Computed values

isolated system of one neutral magnesium atom and one neutral vanadium atom, lowest electronic state found, head-on collision, by centre-of-mass energy | scalar-relativistic CCSD(T) (remark: not checked against measurements) | r_min(E = 3000 eV): 0.2681 Å
isolated system of one neutral beryllium atom and one neutral argon atom, lowest electronic state found, head-on collision, by centre-of-mass energy | scalar-relativistic ωB97M-V (remark: not checked against measurements) | r_min(E = 1000 eV): 0.2716 Å | r_min(E = 3000 eV): 0.1473 Å
isolated system of one neutral manganese atom and one neutral silver atom, lowest electronic state found, head-on collision, by centre-of-mass energy | scalar-relativistic PBE0 (remark: not checked against measurements) | r_min(E = 1000 eV): 0.604 Å | r_min(E = 3000 eV): 0.4255 Å
isolated system of one neutral manganese atom and one neutral ruthenium atom, lowest electronic state found, head-on collision, by centre-of-mass energy | scalar-relativistic LDA (remark: not checked against measurements) | r_min(E = 1 eV): 1.493 Å | r_min(E = 3 eV): 1.446 Å | r_min(E = 10 eV): 1.343 Å | r_min(E = 30 eV): 1.198 Å | r_min(E = 100 eV): 0.994 Å | r_min(E = 300 eV): 0.795 Å